Simulation summary

LiMgTi2TaC2O3 (P21/m) / DFT-r2SCAN / ΔH_f -2.06 eV atom⁻¹
Ca2Sb2Te2S3 (P-3m1) / r2SCAN+rVV10 / ΔH_f -1.18 eV atom⁻¹
monoclinic Mn₅Fe₃Si₁₆ (Cm, #8) / DFT-r2SCAN / ΔH_f -0.23 eV atom⁻¹
tetragonal Ti₃Po₂O₁₀ (P4̄m2, #115) / DFT-HSE06 / ΔH_f -2.08 eV atom⁻¹
orthorhombic LiIn₃AlAs₃Se₂ (Imm2, #44) / r2SCAN+rVV10 / ΔH_f -0.67 eV atom⁻¹
monoclinic GdAu₃O₆ (C2/m, #12) / DFT-r2SCAN / ΔH_f -1.08 eV atom⁻¹
tetragonal Ni₂Cu₃Be₄Ga (P4/mmm, #123) / DFT-r2SCAN / ΔH_f -0.23 eV atom⁻¹
ZnGa6Hf8N8S2Br4 (P-3) / r2SCAN+rVV10 / ΔH_f -1.44 eV atom⁻¹
trigonal Zr₄N₃Cl₂ (P3̄m1, #164) / DFT (LDA) / ΔH_f -2.08 eV atom⁻¹
InAl4BiSb4 (R3m) / HSE06+D3 / ΔH_f -0.11 eV atom⁻¹
rhombohedral CsK₈Br (R3̄m, #166) / DFT-r2SCAN / ΔH_f -0.39 eV atom⁻¹
SrAl2GeO6 (P21/c) / DFT-r2SCAN / ΔH_f -2.89 eV atom⁻¹